When ordered PdGe0.25Si0.75 (Pm, No. 6) is calculated with r²SCAN, the E_form is -0.48 eV/atom. When La3Ga2Al4 (C2/m, No. 12) is calculated with r²SCAN, the E_form is -0.63 eV/atom. When Rb3K3SnI8 (R-3m) is calculated with r2SCAN+rVV10, the E_form is -1.46 eV/atom. We ran r²SCAN on Ag4CuTe3Se8 (C2/m, No. 12) and found that its E_form is -0.01 eV/atom. When CuVS2 (R3m, No. 160) is calculated with r²SCAN, the E_form is -0.82 eV/atom. When Rb3Nb6SBr17 (C2/c, No. 15) is calculated with r2SCAN+rVV10, the E_form is -1.35 eV/atom. We ran r²SCAN on YIr3Zn2 (P6/mmm, No. 191) and found that its E_form is -0.46 eV/atom. When ZrFeGe2 (P4/nmm) is calculated with r²SCAN, the E_form is -0.49 eV/atom. We ran r²SCAN on ScV2Ni9 (P4/mmm, No. 123) and found that its E_form is -0.25 eV/atom. When Ra2ZnAs2 (Ibam, No. 72) is calculated with r2SCAN+rVV10, the E_form is -1.05 eV/atom. When BaCN2 (Pnma, No. 62) is calculated with r²SCAN, the E_form is -0.94 eV/atom. As measured, BaCN2 (phase not stated) has a formation enthalpy of -63.8 kcal/mol (298 K). We ran r²SCAN on Nb4AlC2 (Cmcm, No. 63) and found that its E_form is -0.55 eV/atom. We ran r2SCAN+U on Mn(PO4)F (P-1, No. 2) and found that its E_form is -2.24 eV/atom. When C36H34N2NiO6 (P-1, No. 2) is calculated with r2SCAN+rVV10, the E_form is -0.18 eV/atom. We ran r2SCAN+U+rVV10 on ordered K0.5Li0.5CoCl3 (C2/c, No. 15) and found that its E_form is -1.44 eV/atom. When KAg2NbBr8 (P-1, No. 2) is calculated with r2SCAN+rVV10, the E_form is -0.93 eV/atom. When Pd3SbAs (C2/m) is calculated with r²SCAN, the E_form is -0.36 eV/atom. We ran r2SCAN+U on Er2Co(SO4)2(TeO3)2 (P-1, No. 2) and found that its E_form is -2.15 eV/atom. When SrMnGe3 (P63/mmc, No. 194) is calculated with r²SCAN, the E_form is -0.34 eV/atom. When Na2Fe2Br7 (P1) is calculated with r2SCAN+U+rVV10, the E_form is -1.05 eV/atom. When AgMgIrCl6 (P-31c) is calculated with r²SCAN, the E_form is -1.17 eV/atom. We ran r2SCAN+U on Lu2Co(SO4)2(TeO3)2 (P-1, No. 2) and found that its E_form is -2.12 eV/atom. When GaHfMoO6 (P42nm, No. 102) is calculated with r2SCAN+U, the E_form is -2.62 eV/atom. We ran r²SCAN on Ni2ZrGa (P63/mmc, No. 194) and found that its E_form is -0.61 eV/atom.